Q: What does PBEsol give for tetragonal FeNi$_{2}$ in I4$_{1}$/amd?
A: The mean spin polarisation of a current that phonons alone scatter is 96 %, the largest spin polarisation along any direction of a current that phonons alone scatter is 98 %, the size of the mean spin polarisation of a current that phonons alone scatter is 96 % and the phonon-limited resistivity at 300 K along the best direction is 2.31 μΩ cm.

Task: estimate the PBEsol result for Hf2MnCo5B2 in P4/mbm.
Answer: mean spin polarisation of a current that phonons alone scatter 51 %, largest spin polarisation along any direction of a current that phonons alone scatter 82 %, size of the mean spin polarisation of a current that phonons alone scatter 51 % and phonon-limited resistivity at 300 K along the best direction 8.78 μΩ cm